DFT results

When YIrAl4Si2 in P4/mmm is calculated with PET-OMAD-S (machine-learned potential), the softest optical mode frequency at q = 0 (negative if unstable) is 59.81 cm-1.

We ran AM05 on ScTiAl6 in P4/mmm and found that its mean atomic volume is 16.1 Å3/atom.

We ran r²SCAN on NaBaAgSnTe2S2 in C2 and found that its conduction-band effective mass is 0.57 mₑ.

We ran PET-OMat-S (machine-learned potential) on Sc2RuAl in Fm-3m and found that its mean atomic volume is 17.9 Å3/atom.

When W3Ti in Pm-3n is calculated with LDA, the ΔH_f is 0.07 eV per atom.

We ran r²SCAN+D3(BJ)-ATM on HfZr3Ag2 in P4mm and found that its mean atomic volume is 20.9 Å3/atom.

When BeAg2GeS4 in I-42m is calculated with LDA, the hole eff. mass (directional harmonic avg.) is 0.300 mₑ, the Voigt–Reuss–Hill shear modulus is 28.33 GPa, the Young's modulus (Voigt–Reuss–Hill average) is 76.22 GPa, the C11 is 95.44 GPa and the C12 is 67.84 GPa.

When AuMgBi in R-3m is calculated with PBEsol, the elastic Debye temperature θ_D is 155.6 K.

We ran TM on KCu2BiCl6 in R-3 and found that its calculated bandgap energy is 2.05 eV.

We ran PBEsol on Ca3AuN in Pm-3m (ε = +2.4% along [001], all other strain components zero) and found that its DOS near E_F (about ±0.2 eV) is 0.516 states/eV per atom, its ΔE vs. the undeformed cell is 4.391 meV atom⁻¹ and its applied uniaxial stress (σ > 0 for tension) is 2.561 GPa.

When GaAl3N3As in P3m1 is calculated with N12, the DOS near E_F (about ±0.2 eV) is 0.237 states/eV per atom.

When Y2C electride in R-3m is calculated with BEEF-vdW, the DOS near E_F (about ±0.2 eV) is 0.901 states/eV per atom and the average v_F is 2.107 10⁵ m/s.

We ran HISS on Mg5PdZn in P4/mmm and found that its DOS near E_F (about ±0.2 eV) is 0.302 states/eV per atom.

We ran PBEsol on Na2Ga2OSe3 in C2 (+1% strain applied along the [010] axis) and found that its softest optical mode frequency at q = 0 (negative if unstable) is 58.14 cm-1, its average high-frequency dielectric constant is 5.343 and its direction-averaged n(0) is 2.312.

We ran PBEsol on RhSn2 in Fm-3m and found that its C44 is 31.51 GPa, its Voigt-Reuss-Hill Poisson ratio ν_VRH is 0.366, its polycrystalline longitudinal sound velocity is 4.216 km s⁻¹, its v_t (polycrystal) is 1.936 km s⁻¹ and its elastic Debye temperature θ_D is 235.2 K.

We ran r²SCAN on Mg2LiNi in P4/mmm and found that its ρ_calc is 3.012 g/cm^3, its mean NN distance is 2.735 Å, its cell length a is 4.492 Å, its unit-cell edge length c is 3.121 Å and its Li-site bond length averaged over the 14 nearest neighbours is 2.916 Å.